Calculated properties

We ran LC-ωPBE-D3(BJ)/SMD//B3LYP-D4 on the aqueous cleavage of the Si-H bond of Si(AsH2)(SiH3)(OH)-H (a cluster model of silicon with arsenic) by HF2⁻ (3 further explicit waters, etchant at 1 mol/L, associative path) (remark: this method missed its lab check) and found that its G(reactant complex) − G(separated reactants) at 25 °C is 21.3 kJ/mol, its ΔG_TS1 relative to the sum of the isolated reactants (Si–F bond making, T = 25 °C) is 54.7 kJ/mol, its free energy of the adduct intermediate relative to the isolated reactants at 25 °C is 36.9 kJ/mol, its G(TS2) − G(separated reactants) for the Si–H bond-breaking and H-transfer step at 25 °C is 64.6 kJ/mol and its relative free energy of the product complex (PC) at 25 °C, with the sum of the isolated reactants set to zero is -58.0 kJ/mol.
When the aqueous cleavage of the Ga-As bond of Ga(OH)2(H2O)-AsH2 (a cluster model of GaAs) by H3PO4 (4 further explicit waters, etchant at 1 mol/L, a path on which the metal first binds the new group) is calculated with ωB97M-V/C-PCM//B3LYP-D4 (remark: this method missed its lab check; includes the metal's uptake of water; the metal may hold too few waters), the G(reactant complex) − G(separated reactants) at 25 °C is -18.8 kJ/mol, the ΔG_TS1 relative to the sum of the isolated reactants (Ga–O bond making, T = 25 °C) is 14.4 kJ/mol, the Gibbs energy change at 25 °C from the separated reactants to the first intermediate (bond uncleaved, metal bearing a new group other than water) is -44.5 kJ/mol, the free energy of the second transition state (2 hydrogen transfers) with respect to the isolated reactants at 25 °C is 61.6 kJ/mol, the relative Gibbs energy ΔG of INT2 (bond uncleaved, incoming non-water group bound to the metal, 25 °C, separated reactants as zero) is 7.3 kJ/mol and the Gibbs free energy of TS3 (Ga-As bond cleavage) relative to the separated reactants at 25 °C is 6.4 kJ/mol.